According to HISS, Mo on Si's site near the interface of amorphous SiO2 on monolayer MoS2 (3.1 Å into the amorphous SiO2 from interface 2, at a site bonded to 4 O) (remark: one site in one model; one charge is only metastable; includes a wider rearrangement of the stack; the defect moves or rebonds away from this site; not converged with the cell's size; the same calculation in HSE06 missed its lab check) has an E(0/-1) − E_v, 1L-MoS2 of 3.40 eV.